compound, symmetry, system, theory, total spin magnetic moment of the cell [μB]
Sr4N2BrI, R-3m, "C substituting for N, 1 in 8", r2SCAN, 1